- Al2AsSb in P3m1, (11-20) surface, 4.2 Å film: PBEsol electron affinity χ 3.8 eV
- SnZnSe$_2$ in R3m, no. 160, free-standing 2D crystal, 2L: PBE0@PBE (remark: doubtful) electron affinity χ 3.5 eV
- GeCrTe$_3$, vanadium replacing Cr in a sheet, doped with 16.7% vanadium: HSE06 electron affinity χ 4.3 eV
- CrSBr, sheet: PBEsol electron affinity χ 5.3 eV